| formula | space group | system | functional | result |
|---|---|---|---|---|
| ZrSeTe | - | sheet, on the lattice of TiSeTe | DFT (PBEsol) | average nearest-neighbour interatomic distance 2.705 Å; out-of-plane distance between the outermost atoms 3.630 Å; ⟨d_NN⟩ (Zr site, 6-fold coordination) 2.748 Å |
| trigonal ordered Hg0.5Zn0.5Te | P3m1, no. 156 | keeping the CdZnTe2 lattice | DFT (PBE) | average nearest-neighbour interatomic distance 2.729 Å; ⟨d_NN⟩ (Hg site, 4-fold coordination) 2.837 Å |
| tetragonal WSeO6 | P4/mmm, no. 123 | keeping the WMoO6 lattice | DFT (PBEsol) | average nearest-neighbour interatomic distance 1.896 Å; ⟨d_NN⟩ (Se site, 6-fold coordination) 1.896 Å |
| cubic Nb3Au | Pm-3n, no. 223 | keeping the Nb3Rh lattice | DFT (PBE) | average nearest-neighbour interatomic distance 2.658 Å; ⟨d_NN⟩ (Au site, 12-fold coordination) 2.886 Å |
| tetragonal ordered BaZr0.5Ti0.5O3 | P4/mmm, no. 123 | -2.4% equibiaxial strain in (100), other strain components zero | DFT (PBEsol) | average nearest-neighbour interatomic distance 2.136 Å; shortest Zr–X distance (X in the first shell) 2.004 Å; maximum first-shell bond length around zirconium 2.075 Å |
| trigonal Cu3In5Al | P3m1, no. 156 | keeping the Pt3In5Al lattice | DFT (PBEsol) | average nearest-neighbour interatomic distance 2.688 Å; ⟨d_NN⟩ (Cu site, 8-fold coordination) 2.726 Å |
| ordered Hg0.5Cd0.5Cl2 | - | 2D form | DFT (PBEsol) | average nearest-neighbour interatomic distance 2.640 Å; out-of-plane distance between the outermost atoms 2.898 Å; unit-cell parameter a 3.855 Å; length of lattice vector b 6.689 Å; ⟨d_NN⟩ (Hg site, 6-fold coordination) 2.675 Å |
| orthorhombic Sb3B5N8 | Pmm2, no. 25 | keeping the Al3B5N8 lattice | rev-vdW-DF2 | average nearest-neighbour interatomic distance 1.485 Å; ⟨d_NN⟩ (Sb site, 3-fold coordination) 1.899 Å |
| cubic MgAg6Cl8 | Fm-3m, no. 225 | +1.6% equibiaxial strain in (110), other strain components zero | DFT (PBEsol) | average nearest-neighbour interatomic distance 2.635 Å; shortest Cl–X distance (X in the first shell) 2.526 Å; maximum first-shell bond length around chlorine 2.795 Å |
| LuGaPAs | Pmm2 | +1.6% biaxial strain in the (010) plane, other dimensions held | DFT (PBEsol) | average nearest-neighbour interatomic distance 2.513 Å; shortest Lu–X distance (X in the first shell) 2.652 Å; maximum first-shell bond length around lutetium 2.723 Å |
| trigonal Ga2AlAs3 | P3m1, no. 156 | -2.4% equibiaxial strain in (10-10), other strain components zero | DFT (PBE) | average nearest-neighbour interatomic distance 2.444 Å; shortest Ga–X distance (X in the first shell) 2.446 Å; maximum first-shell bond length around gallium 2.470 Å |
| Sn4SiGe3 | P3m1 | +1.2% shear strain between [0001] and [11-20] | DFT (PBE) | average nearest-neighbour interatomic distance 2.615 Å; shortest Sn–X distance (X in the first shell) 2.649 Å; maximum first-shell bond length around tin 2.862 Å |
| hexagonal ZrMoN2 | P-6m2, no. 187 | +2% equibiaxial strain in (10-10), other strain components zero | r2SCAN meta-GGA | average nearest-neighbour interatomic distance 2.204 Å; shortest Mo–X distance (X in the first shell) 2.153 Å; maximum first-shell bond length around molybdenum 2.172 Å |
| InB2N3 | - | 2D form, ε_yy = +3%, other strain components zero, y in-plane and ⊥ shortest lattice vector | DFT-LDA | average nearest-neighbour interatomic distance 1.569 Å; out-of-plane distance between the outermost atoms 0.000 Å; shortest In–X distance (X in the first shell) 2.028 Å; maximum first-shell bond length around indium 2.032 Å |
| orthorhombic AuTe2I | Pmma, no. 51 | shear strain of +3% between the [010] and [100] directions | r2SCAN meta-GGA | average nearest-neighbour interatomic distance 2.887 Å; shortest Au–X distance (X in the first shell) 2.707 Å; maximum first-shell bond length around gold 2.718 Å |
| orthorhombic WTiV2Si4 | Pmm2, no. 25 | -2.25% equibiaxial strain in (100), other strain components zero | DFT (PBEsol) | average nearest-neighbour interatomic distance 2.481 Å; shortest V–X distance (X in the first shell) 2.446 Å; maximum first-shell bond length around vanadium 3.022 Å |